## cristobalite-type GeO₂ (space group P4₁2₁2, tetragonal), p-type carriers
HSE06 + SOC results
thermopower S with 1e+18 carriers/cm³ at 600 K: 785 μV K⁻¹
thermopower S with 1e+19 carriers/cm³ at 600 K: 587 μV K⁻¹
thermopower S with 1e+20 carriers/cm³ at 600 K: 391 μV K⁻¹
thermopower S with 1e+21 carriers/cm³ at 600 K: 215 μV K⁻¹